Simulation summary

When CaAl2SbSe4 [P-3m1] is calculated with r²SCAN+rVV10, the mass of selenium liberated in step 1 relative to initial sample mass is 22.3 %.

When Cs3Y7Se12 [Pnnm] is calculated with r²SCAN+rVV10, the mass of selenium liberated in step 1 relative to initial sample mass is 4.8 %.

We ran r²SCAN+rVV10 on monoclinic Rb<sub>5</sub>Ca<sub>2</sub>Y<sub>5</sub>Se<sub>12</sub> (rubidium calcium yttrium selenide) [Pm, No. 6] and found that its mass of selenium liberated in step 1 relative to initial sample mass is 41.6 %.

When rhombohedral Li<sub>2</sub>Mo<sub>3</sub>Se<sub>4</sub> (lithium molybdenum selenide) [R-3, No. 148] is calculated with r2SCAN, the mass of selenium liberated in step 1 relative to initial sample mass is 38.4 %.

We ran r²SCAN+rVV10 on BiCuSe2 [Pnma] and found that its mass of selenium liberated in step 1 relative to initial sample mass is 9.2 %.

When YBiAl3Se5 [P-31m] is calculated with r²SCAN+rVV10, the mass of selenium liberated in step 1 relative to initial sample mass is 35.7 %.

We ran r²SCAN+rVV10 on CuScSe2 [P3m1] and found that its mass of selenium liberated in step 1 relative to initial sample mass is 14.8 %.

When NaScSe2 [Fd-3m] is calculated with r2SCAN, the mass of selenium liberated in step 1 relative to initial sample mass is 17.5 %.

We ran r²SCAN+rVV10 on BiAlSe3 [Ama2] and found that its mass of selenium liberated in step 1 relative to initial sample mass is 4.2 %.

We ran r²SCAN+rVV10 on orthorhombic BaZrSe<sub>3</sub> (barium zirconium selenide) [Pnma, No. 62] and found that its mass of selenium liberated in step 1 relative to initial sample mass is 12.7 %.

We ran r²SCAN+rVV10 on rhombohedral YInSe<sub>2</sub> (yttrium indium selenide) [R-3m, No. 166] and found that its mass of selenium liberated in step 1 relative to initial sample mass is 10.9 %.

We ran r²SCAN+rVV10 on monoclinic CsScSe<sub>2</sub> (cesium scandium selenide) [C2/c, No. 15] and found that its mass of selenium liberated in step 1 relative to initial sample mass is 7.8 %.

We ran r²SCAN+rVV10 on K3PaSe4 [Cmcm] and found that its mass of selenium liberated in step 1 relative to initial sample mass is 5.9 %.

When hexagonal ordered Ba<sub>0.25</sub>Ca<sub>0.75</sub>Se [P-6m2, No. 187] is calculated with r2SCAN, the mass of selenium liberated in step 1 relative to initial sample mass is 41.3 %.